Task: estimate the r2SCAN+rVV10 result for a 2-atom Sn cluster on monolayer WSe2 (lowest flat-lying form).
Answer: minimum Sn-Sn interatomic distance in the cluster 2.80 Å, d_min to surface Se 2.73 Å, cluster charge by Bader (QTAIM) partitioning 0.24 e, Hirshfeld net spin population N↑ − N↓ of the cluster 0.0 μ_B and binding energy of the cluster to the surface, relative to the free cluster in the same frozen geometry (positive if bound) 1.06 eV